First-principles data

DFT-r2SCAN predicts that Co (P6/mmm) has a density of states within about 0.2 eV of the Fermi energy of 0.799 states/eV per atom, an average Fermi velocity of 3.508 10⁵ m/s, a spin polarisation of the electronic states near the Fermi level of -67.85 %, a maximum spin magnetic moment on a single atom of 1.934 μB and an orbital moment m_orb of the most strongly magnetic element of 0.070 μB. In experiments on Co (phase not stated), the ordered moment is 1.71 μB (for Co, net of 3d and 4s parts, neutron diffraction).

DFT-PBEsol predicts that the (100) surface of TiSi (Cmmm) (5.4 Å film) has a density of states within about 0.2 eV of the Fermi energy of 0.881 states/eV per atom.

DFT-PBEsol gives a Hf3CoGe2(100) slab (Pnma) (15.8 Å film) a density of states within about 0.2 eV of the Fermi energy of 0.699 states/eV per atom.

DFT-r2SCAN predicts that the (100) surface of ZrRhPdAl (I-4m2) (6.2 Å film) has a density of states within about 0.2 eV of the Fermi energy of 0.667 states/eV per atom.

DFT-PBEsol predicts that a Pd4Ag(001) slab (Immm) (6.9 Å film) has a density of states within about 0.2 eV of the Fermi energy of 1.868 states/eV per atom.

DFT-PBEsol predicts that a LaCu2P2(100) slab (P4/nmm) (8.4 Å film) has a density of states within about 0.2 eV of the Fermi energy of 0.217 states/eV per atom.

DFT-r2SCAN gives the (100) surface of ScNiAlN (P4/nmm) (6.6 Å film) a density of states within about 0.2 eV of the Fermi energy of 0.474 states/eV per atom.

HSEsol predicts that V2WCr3 (Cmmm) has a density of states within about 0.2 eV of the Fermi energy of 0.472 states/eV per atom.